[r2SCAN+rVV10] a-SiO2 with a surface OH coverage of 4.1 per nm², dichlorobis(cyclopentadienyl)hafnium adsorbed on a full inhibitor layer of bis(dimethylamino)dimethylsilane (bound by SiMe2(NMe2)2 + H* → SiC4H12N* + C2H7N; 2.1 per nm²), less one molecule per cell,, surface cell area 1.45 nm² (remark: one patch of a glass that a learned potential made; the reference layer relaxed to a lower form; the slab has a lower form): shortest distance from the molecule's H to the surface's O = 2.32 Å, height of the precursor's Hf above the undisturbed layer's top heavy atom = 0.6 Å, net Bader charge of the adsorbed molecule = 0.00 e